Relaxed structures from a DFT study of interstitial H near the interface of GeO2 on Ge(110)

They can include metastable forms and reference structures, such as a clean host or a free molecule. Learned potentials proposed many of the starting structures, and made any amorphous part.

A periodic cell (Ge127H5O71, net moment 1 μB), relaxed in r2SCAN:
203
Lattice="11.3532 0 0 0 12.0419 0 -0.2367 0.3268 27.2834" pbc="T T T"
Ge 8.435 6.141 0.742
Ge 2.603 6.178 0.78
Ge 2.641 10.091 0.809
Ge 8.389 10.151 0.814
Ge 1.32 0.141 0.891
Ge 7.071 0.159 0.887
Ge 7.237 3.979 0.905
Ge 1.33 4.07 0.897
Ge 8.663 1.964 0.967
Ge 2.766 2.096 0.959
Ge 7.041 8.147 1.018
Ge 1.171 8.151 1.05
Ge 4.22 6.117 2.731
Ge 5.572 0.087 2.827
Ge 9.841 6.125 2.832
Ge 4.157 10.112 2.811
Ge 11.324 0.058 2.938
Ge 4.228 2.126 2.905
Ge 5.694 4.107 2.852
Ge 11.322 4.159 2.931
Ge 9.797 10.16 2.858
Ge 9.993 2.109 2.972
Ge 5.621 8.126 2.983
Ge 11.203 8.155 3.05
Ge 7.01 0.098 4.837
Ge 2.826 6.119 4.809
Ge 1.403 0.074 4.912
Ge 2.788 2.118 4.888
Ge 8.45 2.104 4.874
Ge 1.39 4.137 4.912
Ge 7.039 4.12 4.895
Ge 8.449 6.122 4.876
Ge 1.379 8.114 4.943
Ge 2.804 10.113 4.866
Ge 8.43 10.149 4.885
Ge 7.032 8.126 4.975
Ge -0.051 0.095 6.887
Ge 5.616 0.108 6.854
Ge 4.196 2.111 6.89
Ge 9.889 2.106 6.866
Ge -0.05 4.123 6.898
Ge 5.625 4.114 6.889
Ge 4.217 6.125 6.856
Ge 9.881 6.121 6.89
Ge -0.05 8.121 6.924
Ge 4.218 10.124 6.872
Ge 9.881 10.128 6.869
Ge 5.634 8.123 6.978
Ge 7.067 12.143 8.831
Ge 2.763 2.109 8.879
Ge 8.485 2.11 8.867
Ge 1.361 4.131 8.908
Ge 7.066 4.114 8.875
Ge 2.79 6.126 8.862
Ge 8.486 6.121 8.926
Ge 1.363 8.116 8.915
Ge 2.778 10.127 8.859
Ge 8.472 10.124 8.884
Ge 1.356 12.134 8.894
Ge 7.06 8.112 8.982
Ge 4.21 2.103 10.847
Ge 5.619 4.111 10.841
Ge 4.242 10.113 10.82
Ge 5.628 12.135 10.802
Ge 9.912 2.136 10.863
Ge -0.044 4.146 10.925
Ge 4.206 6.108 10.876
Ge -0.026 8.125 10.938
Ge 9.892 10.107 10.882
Ge -0.059 12.132 10.901
Ge 9.857 6.135 10.985
Ge 5.636 8.109 11.001
Ge 7.154 12.135 12.703
Ge 2.784 2.089 12.836
Ge 8.453 2.141 12.813
Ge 1.361 4.095 12.94
Ge 6.945 4.111 12.883
Ge 2.804 6.109 12.895
Ge 1.468 8.157 12.899
Ge 8.482 10.079 12.878
Ge 2.927 10.153 12.852
Ge 1.427 12.09 12.851
Ge 8.373 6.123 13.002
Ge 6.971 8.149 13.112
Ge 5.857 0.27 14.705
Ge 4.198 2.044 14.822
Ge 9.86 1.953 14.795
Ge -0.014 8.086 14.841
Ge -0.06 12.017 14.784
Ge 11.186 4.017 14.894
Ge 5.469 4.149 14.879
Ge 9.915 6.104 14.932
Ge 9.895 10.043 14.859
Ge 4.376 10.367 14.86
Ge 4.139 6.227 14.969
Ge 5.511 8.244 15.232
O 6.847 4.052 16.019
O 3.095 10.676 16.043
O 6.998 0.415 16.107
H 9.014 10.041 16.109
O 3.106 1.629 16.176
O 2.954 6.153 16.305
O 0.82 4.063 16.381
O 0.823 8.147 16.42
O 0.758 11.979 16.365
O 9.151 6.435 16.523
Ge 8.463 1.259 16.661
Ge 2.455 12.142 16.733
O 6.14 8.135 16.912
H 6.344 11.433 17.22
Ge 2.039 7.268 17.285
O 5.624 10.87 17.578
Ge 6.979 3.783 17.738
O 11.107 1.919 17.789
O 9.164 12.083 17.759
O 8.068 2.449 17.9
Ge 0.218 3.576 17.946
O 3.045 8.459 18.057
Ge 9.18 5.876 18.174
Ge 6.107 9.335 18.221
O 5.457 3.293 18.429
O 2.718 12.175 18.445
O 10.256 4.56 18.506
O 7.579 5.222 18.511
O 1.293 6.347 18.573
Ge 10.367 0.718 18.836
O 7.721 9.293 18.899
O 1.521 3.6 19.093
O 9.501 7.152 19.329
O 3.826 5.31 19.426
O 0.064 11.467 19.354
Ge 2.09 5.162 19.596
O 5.09 9.132 19.631
Ge 3.388 8.842 19.73
Ge 1.751 11.615 19.78
Ge 4.824 3.957 19.908
Ge 8.259 8.132 20.083
O 9.877 1.652 20.215
O 2.332 10.079 20.347
O 6.909 7.107 20.508
O 3.715 2.917 20.723
O 3.204 7.606 20.945
O 6.14 4.35 20.98
O 1.901 0.739 21.059
O 1.56 5.4 21.243
O 7.524 0.623 21.283
O 4.654 0.346 21.528
O 8.791 8.954 21.538
Ge 3.347 1.491 21.658
Ge 8.963 1.529 21.677
Ge 6.688 5.85 21.673
Ge 1.994 6.922 21.981
O 8.569 3.139 22.159
O 0.555 7.881 22.172
O 6.278 10.322 22.229
Ge 6.203 12.074 22.265
O 8.109 5.682 22.69
O 5.351 6.409 22.672
Ge 7.718 9.514 22.823
O 9.994 0.941 22.95
O -0.032 10.509 23.003
O 2.929 2.033 23.261
Ge 8.684 4.227 23.504
O 2.662 6.462 23.546
Ge 0.219 8.891 23.555
Ge 3.083 3.775 23.673
O 8.521 10.734 23.75
O 6.333 0.787 23.836
Ge 10.089 11.478 23.79
O 7.224 8.234 23.883
O 10.304 4.469 24.117
Ge 5.735 7.353 24.085
O 4.717 3.738 24.389
O 10.13 8.344 24.419
O 4.423 8.422 24.564
O 1.57 8.761 24.691
O 7.572 3.826 24.798
O 1.849 4.225 24.893
H 3.94 0.459 25.03
O 0.183 2.073 25.113
Ge 2.035 7.089 25.057
Ge 0.166 3.822 25.222
Ge 6.007 4.476 25.265
Ge 5.414 12.305 25.253
O 6.075 6.215 25.358
O 0.457 6.4 25.521
O 5.899 10.616 25.51
O 10.503 11.61 25.471
Ge 10.436 7.451 25.903
Ge 4.722 9.425 25.989
Ge 10.877 1.042 26.371
O 9.078 6.52 26.446
O 3.09 6.805 26.412
O 3.322 10.302 26.554
O 6.072 1.069 26.658
O 9.348 1.825 26.791
O 3.479 2.282 26.751
H 4.317 2.774 26.823
O 5.733 4.037 26.937
O -0.173 4.165 26.923
H 9.041 10.44 26.862
O 5.396 8.386 27.198
O 10.916 8.563 27.165

A periodic cell (Ge127H5O71, charge -1), relaxed in r2SCAN:
203
Lattice="11.3532 0 0 0 12.0419 0 -0.2367 0.3268 27.2834" pbc="T T T"
Ge 1.368 0.24 0.781
Ge 8.427 6.123 0.819
Ge 2.629 6.171 0.819
Ge 2.637 10.122 0.767
Ge 8.377 10.155 0.805
Ge 7.218 3.975 0.942
Ge 7.052 0.146 0.95
Ge 2.869 2.143 0.955
Ge 1.371 4.061 0.974
Ge 7.039 8.138 1.022
Ge 8.626 1.957 1.053
Ge 1.193 8.155 1.052
Ge 4.246 6.121 2.764
Ge 4.148 10.123 2.811
Ge 9.83 10.169 2.83
Ge 0.022 0.076 2.869
Ge 5.587 0.076 2.894
Ge 4.248 2.122 2.942
Ge 5.703 4.105 2.889
Ge 9.873 6.125 2.869
Ge 10.017 2.111 3.006
Ge -0.007 4.154 2.984
Ge 5.63 8.143 2.994
Ge 11.231 8.162 3.061
Ge 2.848 6.128 4.834
Ge 1.416 0.079 4.888
Ge 7.034 0.097 4.879
Ge 2.81 2.116 4.914
Ge 8.477 2.104 4.906
Ge 7.067 4.123 4.913
Ge 8.472 6.13 4.899
Ge 2.818 10.119 4.874
Ge 8.474 10.161 4.88
Ge 1.421 4.141 4.952
Ge 1.399 8.12 4.957
Ge 7.061 8.144 4.978
Ge -0.025 0.1 6.879
Ge 5.646 0.111 6.887
Ge 4.222 2.113 6.912
Ge 9.916 2.111 6.89
Ge -0.026 4.131 6.928
Ge 5.651 4.118 6.899
Ge 4.25 6.135 6.871
Ge 9.904 6.13 6.912
Ge -0.027 8.128 6.936
Ge 4.243 10.13 6.877
Ge 9.906 10.134 6.878
Ge 5.668 8.135 6.987
Ge 7.097 0.109 8.856
Ge 2.79 2.114 8.9
Ge 8.515 2.116 8.887
Ge 1.391 4.14 8.931
Ge 7.095 4.12 8.874
Ge 2.82 6.136 8.876
Ge 8.512 6.129 8.944
Ge 1.39 8.124 8.921
Ge 2.807 10.133 8.864
Ge 8.504 10.133 8.899
Ge 1.383 12.139 8.891
Ge 7.088 8.123 8.998
Ge 5.641 4.118 10.825
Ge 4.272 10.124 10.824
Ge 5.66 12.143 10.82
Ge 4.236 2.108 10.871
Ge 9.944 2.142 10.879
Ge -0.015 4.154 10.946
Ge 4.235 6.117 10.89
Ge 0.006 8.133 10.941
Ge 9.926 10.118 10.896
Ge -0.022 12.143 10.906
Ge 9.888 6.145 11.001
Ge 5.666 8.119 11.018
Ge 7.185 12.139 12.717
Ge 8.482 2.148 12.824
Ge 6.98 4.119 12.843
Ge 2.956 10.169 12.849
Ge 2.83 2.106 12.878
Ge 2.832 6.114 12.911
Ge 1.512 8.17 12.889
Ge 8.518 10.086 12.897
Ge 1.458 12.111 12.866
Ge 1.388 4.1 12.961
Ge 8.406 6.128 13.015
Ge 7.003 8.158 13.132
Ge 5.882 0.264 14.712
Ge 9.866 1.97 14.823
Ge 5.545 4.177 14.847
Ge 0.037 8.095 14.82
Ge -0.04 12.04 14.795
Ge 4.256 2.063 14.869
Ge 11.22 4.019 14.919
Ge 9.969 6.121 14.932
Ge 9.939 10.049 14.873
Ge 4.395 10.368 14.858
Ge 4.178 6.226 14.978
Ge 5.528 8.249 15.249
O 7.035 4.182 15.866
O 3.09 10.681 16.012
O 7.034 0.366 16.104
H 9.069 10.033 16.13
O 3.178 1.626 16.229
O 3.033 6.137 16.346
O 0.876 4.035 16.395
O 0.88 8.12 16.395
O 0.784 12.03 16.372
O 9.294 6.551 16.54
Ge 8.446 1.281 16.682
Ge 2.484 12.141 16.744
O 6.101 8.121 16.945
H 6.344 11.404 17.236
Ge 2.075 7.244 17.294
Ge 7.057 3.94 17.597
O 5.609 10.855 17.58
O 11.088 1.937 17.804
O 9.149 12.119 17.785
O 7.947 2.477 17.878
Ge 0.253 3.575 17.962
O 5.409 3.739 18.082
O 3.024 8.468 18.082
Ge 9.287 5.961 18.182
Ge 6.075 9.325 18.256
O 7.68 5.313 18.447
O 10.3 4.588 18.486
O 1.299 6.304 18.547
O 2.724 12.102 18.453
Ge 10.34 0.76 18.875
O 7.697 9.285 18.909
O 1.52 3.577 19.151
O 9.55 7.215 19.368
O 0.043 11.526 19.418
Ge 4.858 3.897 19.731
Ge 2.019 5.161 19.674
O 3.754 5.24 19.664
O 5.05 9.145 19.666
Ge 3.345 8.853 19.761
Ge 1.742 11.639 19.813
O 4.193 2.34 20.05
Ge 8.241 8.131 20.105
O 9.751 1.726 20.178
O 6.895 7.068 20.433
O 2.297 10.095 20.384
O 6.124 4.3 20.874
O 3.119 7.583 20.924
O 1.959 0.802 21.043
O 7.369 0.841 21.343
O 1.376 5.453 21.255
Ge 3.434 1.638 21.453
Ge 6.587 5.824 21.6
O 8.734 8.96 21.559
Ge 8.912 1.575 21.691
Ge 1.945 6.914 22.018
O 4.536 0.458 22.086
O 8.781 3.202 22.235
O 0.539 7.909 22.235
O 6.309 10.439 22.247
O 2.928 2.981 22.444
Ge 6.217 12.19 22.481
O 5.249 6.431 22.562
O 7.961 5.682 22.673
O 10.002 0.772 22.77
Ge 7.669 9.527 22.858
O 0.011 10.476 23.14
O 2.669 6.45 23.542
Ge 8.578 4.294 23.556
Ge 0.206 8.849 23.66
O 7.135 8.201 23.835
Ge 10.074 11.453 23.815
O 8.577 10.588 23.875
Ge 5.649 7.308 24.021
O 6.592 0.722 24.065
Ge 2.906 3.1 24.192
O 10.093 4.78 24.288
O 4.53 3.684 24.491
O 10.113 8.236 24.468
O 4.404 8.414 24.585
O 7.404 3.748 24.737
O 1.723 4.262 24.769
O 1.519 8.646 24.828
O 2.5 1.571 24.919
H 3.309 0.99 24.987
O -0.203 2.328 24.981
Ge 2.045 6.974 25.08
Ge 0.026 4.054 25.263
Ge 5.873 4.397 25.31
O 5.973 6.135 25.26
Ge 5.296 12.298 25.322
O 10.503 11.739 25.469
O 0.447 6.274 25.577
O 5.993 10.592 25.689
Ge 10.419 7.354 25.947
Ge 4.785 9.404 26.01
Ge 10.846 1.213 26.303
O 3.095 6.659 26.428
O 9.06 6.447 26.518
O 3.32 10.205 26.552
O 5.947 1.052 26.826
O 9.29 1.801 26.889
H 9.035 10.451 26.859
O -0.154 4.127 27.028
O 5.692 4.086 27.01
H 3.587 2.527 27.058
O 5.387 8.298 27.222
O 10.908 8.469 27.201

A periodic cell (Ge127H5O71, charge -1), relaxed in r2SCAN:
203
Lattice="11.3532 0 0 0 12.0419 0 -0.2367 0.3268 27.2834" pbc="T T T"
Ge 8.441 6.098 0.746
Ge 6.879 0.103 0.814
Ge 2.617 6.149 0.798
Ge 2.648 10.071 0.848
Ge 8.309 10.154 0.764
Ge 1.365 0.163 0.915
Ge 8.557 1.883 0.903
Ge 7.207 3.95 0.872
Ge 1.35 4.032 0.947
Ge 2.818 2.108 0.991
Ge 7.047 8.104 1.019
Ge 1.186 8.124 1.081
Ge 4.229 6.095 2.743
Ge 5.688 4.075 2.846
Ge 9.829 6.096 2.844
Ge 4.171 10.091 2.842
Ge 9.766 10.155 2.815
Ge 11.313 0.04 2.924
Ge 5.585 0.065 2.886
Ge 4.226 2.095 2.944
Ge 9.921 2.056 2.924
Ge 11.276 4.111 2.928
Ge 5.635 8.1 2.997
Ge 11.175 8.139 3.05
Ge 2.806 6.095 4.802
Ge 1.391 0.058 4.909
Ge 7.017 0.077 4.878
Ge 2.785 2.097 4.912
Ge 8.449 2.083 4.881
Ge 1.369 4.104 4.906
Ge 7.038 4.098 4.887
Ge 8.447 6.101 4.889
Ge 1.363 8.1 4.939
Ge 2.796 10.095 4.875
Ge 8.441 10.131 4.881
Ge 7.04 8.11 4.99
Ge 5.615 0.092 6.879
Ge 4.194 2.096 6.911
Ge 9.897 2.093 6.867
Ge -0.044 4.11 6.909
Ge 5.624 4.099 6.88
Ge 4.209 6.109 6.85
Ge 9.885 6.105 6.9
Ge -0.047 8.105 6.929
Ge 4.215 10.109 6.879
Ge 9.886 10.112 6.872
Ge -0.046 12.121 6.893
Ge 5.633 8.108 6.984
Ge 7.076 12.135 8.846
Ge 2.771 2.098 8.903
Ge 8.494 2.101 8.868
Ge 1.37 4.121 8.919
Ge 7.072 4.106 8.86
Ge 2.799 6.116 8.869
Ge 8.494 6.112 8.935
Ge 1.371 8.105 8.915
Ge 2.787 10.116 8.867
Ge 8.481 10.114 8.89
Ge 1.364 12.123 8.9
Ge 7.064 8.101 8.99
Ge 5.63 4.106 10.824
Ge 4.26 10.111 10.82
Ge 5.646 12.131 10.818
Ge 4.224 2.097 10.868
Ge 9.924 2.13 10.866
Ge -0.032 4.141 10.937
Ge 4.218 6.102 10.883
Ge -0.01 8.12 10.937
Ge 9.908 10.104 10.889
Ge -0.041 12.13 10.911
Ge 9.871 6.132 10.995
Ge 5.651 8.103 11.015
Ge 7.173 12.129 12.717
Ge 8.467 2.141 12.817
Ge 6.968 4.114 12.848
Ge 2.95 10.16 12.846
Ge 2.818 2.098 12.873
Ge 2.819 6.103 12.907
Ge 1.503 8.163 12.881
Ge 8.507 10.076 12.893
Ge 1.448 12.1 12.866
Ge 1.373 4.089 12.955
Ge 8.401 6.12 13.019
Ge 6.994 8.147 13.127
Ge 5.877 0.266 14.718
Ge 9.856 1.962 14.813
Ge 0.037 8.097 14.819
Ge -0.048 12.035 14.795
Ge 4.249 2.063 14.861
Ge 11.211 4.008 14.919
Ge 5.538 4.175 14.861
Ge 9.974 6.118 14.936
Ge 9.93 10.043 14.869
Ge 4.392 10.366 14.856
Ge 4.166 6.225 14.975
Ge 5.524 8.243 15.241
O 7.022 4.179 15.888
O 3.071 10.684 15.992
O 7.014 0.395 16.12
H 9.058 10.025 16.125
O 3.173 1.628 16.222
O 3.022 6.157 16.346
O 0.862 4.016 16.397
O 0.889 8.152 16.388
O 0.775 12.049 16.372
O 9.318 6.549 16.55
Ge 8.448 1.286 16.685
Ge 2.479 12.144 16.735
O 6.111 8.105 16.932
H 6.334 11.402 17.239
Ge 2.078 7.277 17.295
Ge 7.078 3.949 17.621
O 5.606 10.83 17.561
O 9.147 12.111 17.78
O 11.084 1.937 17.853
O 7.99 2.495 17.886
Ge 0.259 3.574 17.977
O 5.448 3.732 18.15
O 3.03 8.495 18.091
Ge 9.314 5.974 18.197
Ge 6.091 9.308 18.242
O 2.741 12.099 18.439
O 10.321 4.6 18.519
O 7.705 5.329 18.458
O 1.299 6.337 18.546
Ge 10.344 0.72 18.881
O 7.717 9.284 18.888
O 1.552 3.603 19.135
O 9.592 7.246 19.364
O 0.063 11.48 19.378
O 3.776 5.309 19.625
Ge 2.042 5.191 19.654
O 5.085 9.116 19.664
Ge 4.88 3.972 19.783
Ge 3.373 8.861 19.774
Ge 1.754 11.637 19.796
O 4.139 2.457 20.12
Ge 8.283 8.162 20.104
O 9.757 1.606 20.239
O 2.34 10.116 20.399
O 6.983 7.065 20.468
O 6.135 4.362 20.941
O 3.147 7.603 20.946
O 1.912 0.842 20.993
O 1.417 5.457 21.248
O 7.402 0.73 21.463
Ge 3.402 1.625 21.458
O 8.75 9.041 21.542
Ge 6.687 5.853 21.673
O 4.505 0.338 21.84
Ge 8.917 1.54 21.75
Ge 1.963 6.922 22.022
O 8.656 3.19 22.171
O 0.553 7.925 22.215
O 6.24 10.395 22.332
Ge 6.114 12.144 22.478
O 2.908 2.811 22.617
O 5.389 6.542 22.628
O 8.094 5.686 22.721
Ge 7.696 9.581 22.859
O 10.01 0.943 22.966
O -0.012 10.511 23.068
Ge 8.72 4.251 23.539
O 2.676 6.45 23.544
Ge 0.242 8.895 23.625
O 8.529 10.783 23.782
Ge 10.108 11.493 23.833
O 7.267 8.284 23.914
O 6.178 0.856 24.046
Ge 5.784 7.383 24.102
O 4.715 4.167 24.191
O 10.343 4.482 24.164
Ge 3.299 3.122 24.297
O 10.156 8.31 24.469
O 4.471 8.428 24.622
H 3.886 11.5 24.601
O 7.586 3.8 24.801
O 1.59 8.733 24.755
O 1.954 4.118 24.91
O 0.2 2.06 25.111
Ge 2.095 7.059 25.067
O 3.689 1.727 25.2
Ge 0.238 3.814 25.231
Ge 6.036 4.513 25.252
O 6.231 6.245 25.342
Ge 4.98 12.336 25.264
O 0.514 6.338 25.526
O 10.536 11.609 25.511
O 5.94 10.696 25.715
Ge 10.485 7.382 25.925
Ge 4.8 9.451 26.042
Ge 10.902 1.05 26.398
O 3.119 6.727 26.436
O 9.139 6.441 26.483
O 3.308 10.184 26.617
O 9.345 1.799 26.784
H 8.991 10.435 26.835
O 5.438 0.918 26.89
O 5.711 4.048 26.898
O -0.113 4.114 26.938
H 3.456 2.416 27.033
O 5.385 8.321 27.239
O 10.943 8.508 27.183

A periodic cell (Ge127H5O71, charge -1), relaxed in r2SCAN:
203
Lattice="11.3532 0 0 0 12.0419 0 -0.2367 0.3268 27.2834" pbc="T T T"
O 5.618 7.832 0.046
Ge 3.028 2.107 0.645
Ge 2.574 6.121 0.812
Ge 8.457 6.099 0.804
Ge 2.631 10.103 0.847
Ge 8.324 10.118 0.847
Ge 1.409 0.262 0.927
Ge 1.403 3.934 0.949
Ge 7.189 3.969 0.904
Ge 6.977 0.117 0.955
Ge 8.586 1.936 0.973
Ge 1.193 8.134 1.09
Ge 7.045 8.071 1.118
Ge 4.146 2.116 2.828
Ge 4.208 6.102 2.75
Ge 5.532 0.099 2.913
Ge -0.025 4.108 2.937
Ge 5.655 4.071 2.86
Ge 9.869 6.082 2.87
Ge 4.149 10.102 2.852
Ge 9.788 10.141 2.866
Ge -0.024 12.074 2.92
Ge 9.963 2.07 2.97
Ge 5.601 8.107 3.056
Ge 11.198 8.136 3.073
Ge 2.81 6.09 4.823
Ge 1.39 0.065 4.915
Ge 7.005 0.087 4.882
Ge 2.794 2.098 4.876
Ge 8.448 2.087 4.894
Ge 1.38 4.099 4.93
Ge 7.03 4.099 4.887
Ge 8.447 6.098 4.893
Ge 2.79 10.101 4.894
Ge 8.43 10.136 4.904
Ge 1.375 8.096 4.963
Ge 7.038 8.111 5.02
Ge 5.616 0.093 6.889
Ge 4.191 2.093 6.891
Ge 9.893 2.092 6.882
Ge -0.047 4.108 6.92
Ge 5.624 4.094 6.885
Ge 4.212 6.105 6.866
Ge 9.882 6.104 6.906
Ge -0.053 8.106 6.939
Ge 4.218 10.109 6.89
Ge 9.883 10.116 6.887
Ge -0.048 12.123 6.9
Ge 5.63 8.105 7.009
Ge 2.771 2.095 8.891
Ge 8.492 2.098 8.882
Ge 1.367 4.116 8.927
Ge 7.071 4.101 8.864
Ge 2.795 6.112 8.879
Ge 8.491 6.108 8.94
Ge 1.369 8.103 8.922
Ge 2.784 10.114 8.874
Ge 8.48 10.112 8.905
Ge 1.363 12.121 8.905
Ge 7.076 12.132 8.854
Ge 7.064 8.099 9.007
Ge 5.623 4.1 10.822
Ge 4.256 10.109 10.828
Ge 5.643 12.128 10.821
Ge 4.219 2.091 10.86
Ge 9.922 2.124 10.877
Ge -0.034 4.134 10.943
Ge 4.214 6.097 10.892
Ge -0.013 8.116 10.941
Ge 9.908 10.101 10.899
Ge -0.043 12.128 10.917
Ge 9.871 6.126 10.995
Ge 5.645 8.099 11.025
Ge 7.17 12.126 12.72
Ge 8.468 2.135 12.829
Ge 6.964 4.104 12.842
Ge 2.938 10.158 12.849
Ge 2.82 2.089 12.87
Ge 2.813 6.094 12.915
Ge 1.5 8.155 12.884
Ge 8.502 10.072 12.899
Ge 1.44 12.099 12.875
Ge 1.374 4.078 12.957
Ge 8.395 6.109 13.011
Ge 6.995 8.14 13.127
Ge 5.873 0.254 14.719
Ge 9.853 1.959 14.832
Ge 0.025 8.084 14.811
Ge -0.056 12.024 14.807
Ge 4.248 2.056 14.86
Ge 11.22 4 14.923
Ge 5.537 4.169 14.852
Ge 9.97 6.102 14.917
Ge 9.922 10.032 14.876
Ge 4.382 10.36 14.851
Ge 4.164 6.217 14.979
Ge 5.517 8.238 15.225
O 7.03 4.162 15.872
O 3.083 10.674 16.014
O 7.025 0.352 16.116
H 9.054 10.007 16.135
O 3.152 1.624 16.209
O 0.884 4.021 16.398
O 3.048 6.153 16.374
O 0.865 8.112 16.389
O 0.771 12.01 16.385
O 9.297 6.528 16.528
Ge 8.432 1.277 16.696
Ge 2.475 12.137 16.735
O 6.09 8.102 16.923
H 6.325 11.395 17.235
Ge 2.067 7.26 17.297
Ge 7.057 3.943 17.605
O 5.596 10.843 17.591
O 11.115 1.926 17.831
O 9.153 12.112 17.791
O 7.917 2.462 17.903
Ge 0.277 3.568 17.971
O 5.404 3.803 18.099
O 2.977 8.514 18.089
Ge 9.31 5.947 18.17
Ge 6.077 9.303 18.23
O 2.741 12.127 18.442
O 10.31 4.568 18.49
O 7.704 5.307 18.452
O 1.294 6.312 18.547
Ge 10.369 0.722 18.866
O 7.712 9.277 18.855
O 1.534 3.595 19.172
O 9.592 7.22 19.335
O 0.083 11.492 19.405
Ge 2.004 5.189 19.697
O 3.739 5.263 19.72
O 5.072 9.086 19.65
Ge 4.867 3.943 19.752
Ge 3.356 8.864 19.761
Ge 1.776 11.656 19.808
O 4.25 2.357 20.055
Ge 8.283 8.144 20.054
O 9.801 1.629 20.22
O 6.958 7.077 20.427
O 2.386 10.151 20.421
O 6.129 4.343 20.902
O 3.086 7.599 20.915
O 1.961 0.849 21.021
O 1.324 5.507 21.26
O 7.388 0.832 21.4
Ge 3.436 1.679 21.435
O 8.771 9.029 21.481
Ge 6.64 5.856 21.615
Ge 8.931 1.593 21.71
Ge 1.899 6.97 22.02
O 4.517 0.482 22.086
O 8.712 3.253 22.107
O 0.515 7.998 22.235
O 6.27 10.426 22.231
O 2.94 3.04 22.403
Ge 6.183 12.169 22.45
O 5.327 6.522 22.572
O 8.022 5.711 22.691
Ge 7.706 9.571 22.778
O 9.962 0.977 22.966
O 0.005 10.583 23.109
Ge 8.614 4.269 23.507
O 2.642 6.518 23.534
Ge 0.226 8.959 23.661
O 8.536 10.75 23.726
O 7.232 8.268 23.8
Ge 10.077 11.532 23.839
Ge 5.767 7.358 24.035
O 6.472 0.666 24.091
Ge 3.068 3.342 24.117
O 10.167 4.557 24.249
O 4.556 4.235 24.282
O 10.126 8.397 24.498
O 4.47 8.391 24.627
O 7.409 3.72 24.658
O 1.73 4.295 24.729
O 1.574 8.764 24.785
O 3.232 1.774 24.851
H 4.065 11.781 24.857
O 0.123 2.134 25.134
Ge 2.027 7.066 25.072
Ge 0.087 3.884 25.264
Ge 5.957 4.516 25.258
O 6.238 6.236 25.28
Ge 5.463 11.997 25.356
O 0.432 6.394 25.522
O 10.451 11.667 25.523
H 3.192 1.869 25.83
O 6.094 10.382 25.789
Ge 10.431 7.456 25.953
Ge 4.785 9.256 26.134
Ge 10.872 1.089 26.43
O 3.067 6.745 26.431
O 9.075 6.522 26.496
O 3.411 10.196 26.661
O 5.706 0.875 26.825
O 9.318 1.856 26.815
O 5.703 4.059 26.911
H 8.971 10.414 26.892
O -0.145 4.19 26.98
O 10.922 8.552 27.22
